Calculated properties

When a surface Ru atom (bonded to H, O and 9 Ru; 1.1 Å below the adsorbate-free surface's top heavy atom; one of 2 alike) beside reacted HBr (split into Br (on Ru) and H (on Ru)) on 0.25 ML O(hcp)/Ru(0001)-(2×2) (0.99 nm⁻² coverage) is calculated with RPBE ΔSCF on r2SCAN+rVV10 geometries (remark: other products may be lower), the core-level Ru 3d5/2 binding energy (from the Fermi level, calibrated to one measured line) is 280.07 eV and the core-level Ru 3d5/2 binding-energy shift (relative to the substrate's own line) is 0.07 eV. We ran r2SCAN ΔSCF on r2SCAN+rVV10 geometries on a surface Ru atom (bonded to H, 6 Al and 4 Ru; level with the adsorbate-free surface's top heavy atom) beside reacted (benzene)(1,3-cyclohexadiene)ruthenium (split into C12H13Ru (on Al and Ru) and H (on Ru)) on clean (110) surface of RuAl (1.00 nm⁻² coverage) (remark: its lab check passed, but had no case like this; its calibration, in a metal, may not carry over; other products may be lower) and found that its core-level Ru 3d5/2 binding energy (from the Fermi level, calibrated to one measured line) is 278.62 eV.